a-SiO2 with 4.1 F/nm², reaction F* + HfCp(NMe2)3 → NMe2* + Hf(C5H5)F(NMe2)2 (HfCp(NMe2)3 = (cyclopentadienyl)tris(dimethylamido)hafnium), 1.45 nm² periodic slab model | ωB97M-V//r²SCAN+rVV10 (remark: r2SCAN+rVV10 missed its lab check on barriers; a higher saddle may lie on the way; a lower path may exist; one patch of a glass that a learned potential made; the slab has a lower form) | activation barrier (from the adsorbed state): -0.01 eV | transition-state energy (relative to the separated reactants): -1.05 eV | largest barrier from a minimum on the path itself: 0.17 eV
CHC* adlayer on Sc–Si-terminated ScSi(010) (axis lengths c < a < b), periodic surface cell of 1.16 square nanometres | rev-vdW-DF2 (remark: not checked against measurements) | mean formation energy per adsorbate (0.9 per nm², against CH4(g) and H2(g)): 2.98 eV | mean formation energy per adsorbate (1.7 per nm², against CH4(g) and H2(g)): 2.92 eV | mean formation energy per adsorbate (2.6 per nm², against CH4(g) and H2(g)): 3.09 eV | mean formation energy per adsorbate (4.3 per nm², against CH4(g) and H2(g)): 3.26 eV | mean formation energy per adsorbate (5.2 per nm², against CH4(g) and H2(g)): 3.31 eV | mean formation energy per adsorbate (6.0 per nm², against CH4(g) and H2(g)): 3.35 eV
monoclinic HfO2(001) on amorphous SiO2, O atom (bonded to 1 Si at 1.57 Å and 1 Hf at 1.94 Å with an angle of 162°; 2.8 Å from the defect's centre; 0.7 Å into the amorphous SiO2 from the interface) at an O vacancy (charge 0; 1.8 Å into the monoclinic HfO2 from the interface) in a stack | r²SCAN ΔSCF on HSE06 geometries (remark: atoms' shifts narrowly missed their lab check; one small model of the interface) | core-level O 1s binding-energy shift (relative to the same atom without the defect): -0.07 eV
β-Si3N4(0001) with no adsorbed species, band of the C-H stretch of CH3 bonded to C (mixed with the C-H stretch of CH2 bonded to C and N; the 2nd highest in wavenumber of 3 such; one mode per cell) at the reacting site after the step Hf(NEtMe)4 → Hf(NEtMe)3* + NEtMe*, slab model with a cell area of 1.5 nm² | r²SCAN+rVV10 (remark: the product may have lower forms) | mean length of the stretching bonds: 1.100 Å | Cartesian force constant between the bond's two atoms (along the bond): 27.9 eV/Å² | share of the named motion in the band: 54 %
interstitial H in amorphous In-Zn oxide (In:Zn = 2:1), 168-atom sample no. 3, Fermi level at the conduction band minimum, against ½H2 | HISS (remark: a learned potential made the glass; the activation energy is too high, to judge by measurements) | lowest formation energy plus long-range migration barrier (charge +1): 0.20 eV
H abstraction from NH3* forming NH2* and H* on Ir(111) functionalized with 3.1 acac per nm², 1.61 nm² cell, acac: acetylacetonate | rev-vdW-DF2 (remark: the layer has a lower arrangement that the search missed; the layer rearranges into a lower form than its reference; the search may have missed a lower arrangement of the layer) | N-H distance in the transition state (breaking bond): 1.58 Å | magnitude of the transition state's imaginary frequency (rigid slab): 985 cm-1 | net Bader charge on the adsorbate in the transition state: -0.10 e | zero-point correction to the forward barrier: -0.25 eV
Ga2O3 (amorphous), Ga atom (with a share of the trapped electrons; neighbours O at 1.90, 1.93, 2.08 and 2.19 Å; nearest metal Ga at 2.42 Å; 1.79 Å from the defect) at an O vacancy (charge 0; the missing O was bonded to 3 Ga; nearest metals Ga at 1.3 Å, Ga at 1.8 Å, Ga at 1.9 Å, Ga at 3.2 Å and Ga at 3.4 Å) | r²SCAN ΔSCF (remark: not checked against measurements; a learned potential made the glass; includes a lasting rearrangement of the glass) | core-level Ga 2p binding-energy shift (relative to its element's mean in the defect-free film): -0.17 eV
InGaZnO4 (amorphous), O atom (bonded to 1 In, 1 Ga and 2 Zn; 2.90 Å from the defect) (the higher in shift of 2 such) at interstitial H (charge -1; as H on metal; nearest metals Zn at 1.7 Å, Zn at 1.7 Å, Zn at 2.6 Å, Zn at 2.8 Å and Zn at 3.3 Å) | DFT (r2SCAN) (remark: not checked against measurements; a learned potential made the glass; usually not the lowest form at this charge; includes a lasting rearrangement of the glass; without the cell's charged background, about 0.2 eV higher per unit of positive charge; with the core hole its sign may differ) | initial-state O 1s binding-energy shift (relative to its element's mean in the defect-free film): 0.36 eV | initial-state O 1s binding-energy shift (relative to the same atom without the defect): 0.02 eV
Mo(N(CH3)2)4 adsorbed on Mo(110) precovered with 3.4 C2H5 per nm², 1.75 nm² cell | r²SCAN+rVV10//rev-vdW-DF2 (remark: the same calculation in rev-vdW-DF2 missed its lab check on clean surfaces; an adsorbed state may be short-lived) | change in adsorption energy from the clean surface (positive if weaker): 1.74 eV
zinc blende GeSi, substitutional Ru on the Si site (Ru_Si), ordered cell, neutral defect density 1e20 cm⁻³ | r²SCAN + T-matrix and Boltzmann transport (remark: this method missed its lab check; the real, disordered material conducts heat much less well) | lattice thermal conductivity at 200 K: 77.2 W/(m K) | lattice thermal conductivity at 400 K: 44.5 W/(m K) | lattice thermal conductivity at 600 K: 33.1 W/(m K)
reaction MoH2Cp2* → MoH2(Cp)* + (Cp)* on Si-terminated tetragonal MoSi2(112) | r²SCAN+rVV10//rev-vdW-DF2 (remark: this method puts whole depositions too far uphill; the surface itself rearranges) | reaction energy (each species adsorbed separately): -1.49 eV
adlayer of dmbd on Ru(0001), 1.02 nm² cell, dmbd: 2,3-dimethylbutadiene | rev-vdW-DF2 (remark: not checked against measurements; a forced packing, past saturation) | mean adsorption energy per adsorbate (negative if bound) (3.9 per nm²): -0.79 eV
alpha-Al2O3 in R-3c, Cu on Al's site, charge -2, Cu relaxed off the site, no free-carrier scattering, 1e20 defects/cm³, averaged over directions | HSE06 (partly with r²SCAN force constants) + T-matrix and Boltzmann transport (remark: the same calculation in r2SCAN missed its lab check on dopants that give free carriers; the defect's scattering is probably a little low; may not be converged in the phonon mesh) | lattice thermal conductivity at 300 K (free paths limited by boundaries to 20 nm): 10.5 W/(m K) | lattice thermal conductivity at 300 K (free paths limited by boundaries to 100 nm): 16.0 W/(m K) | lattice thermal conductivity at 300 K (free paths limited by boundaries to 1000 nm): 22.7 W/(m K)
otherwise H-passivated Si(001)-(2×1) surface, band of the bend of GeH bonded to Ge and two Si (2 modes per cell) at the reacting site after the step SbH3(g) → SbH2* + H* (at the two atoms of one dimer (bare Ge and bare Ge)), slab model with a cell area of 2.4 nm² | r²SCAN+rVV10 (remark: the product may have lower forms) | harmonic wavenumber (intensity-weighted mean): 572 cm-1 | harmonic wavenumber with D in place of H: 408 cm-1
ScCo2Si2 in I4/mmm, (110) top surface, current along [1-10], single crystal with fully diffuse surfaces | r²SCAN + a Boltzmann size-effect model (remark: not checked against measurements; its bulk resistivity comes from a calculation that missed its lab check) | square-wire resistivity at 295 K (5 nm wide): 56.8 μΩ cm | square-wire resistivity at 295 K (10 nm wide): 37.5 μΩ cm | square-wire resistivity at 295 K (20 nm wide): 27.7 μΩ cm
isolated system of one neutral technetium atom and one neutral platinum atom, lowest electronic state found, classical scattering, repulsive part of the potential, vs. center-of-mass energy | scalar-relativistic LDA (remark: not checked against measurements) | momentum-transfer cross section (at 100 eV): 4.88 Å² | momentum-transfer cross section (at 300 eV): 3.34 Å² | momentum-transfer cross section (at 1000 eV): 2.00 Å² | momentum-transfer cross section (at 3000 eV): 1.13 Å²